Simulation summary

- MgNSbSi (space group P3m1), -1% uniaxial strain parallel to [0001]: HSE06 calculated minimum direct band gap 0.912 eV
- Ge3Si2Sn (space group Cc), (001)-plane biaxial strain: -0.75%: PBE calculated minimum direct band gap 0.531 eV
- O6Pb2TiZr (space group Pmm2), relaxed from a Pmm2 structure: PW91 calculated minimum direct band gap 2.330 eV
- AlGa4In3N8 (space group Pm): PBE calculated minimum direct band gap 0.629 eV